{"formula": "ilmenite-type lithium metaniobate", "xc": "SevenNet-l3i5 (machine-learned potential)", "formation energy [eV per atom]": -2.46, "experimental value": "LiNbO3 (hexagonal, R3c): formation enthalpy -1365.2 kJ/mol, or -2.8299 eV/atom (298 K)"}
{"formula": "TaCoSi", "sg": "Cmcm", "xc": "mBEEF", "remark": "doubtful: it includes the strain energy of another functional's geometry", "formation energy [eV per atom]": -0.57}
{"formula": "Ga5N4P", "sg": "Imm2", "xc": "PET-OMAD-S (machine-learned potential)", "formation energy [eV per atom]": -0.45}
{"formula": "BaAu2SiSe2Te2", "sg": "C2", "xc": "PET-OMat-S (machine-learned potential)", "formation energy [eV per atom]": -0.64}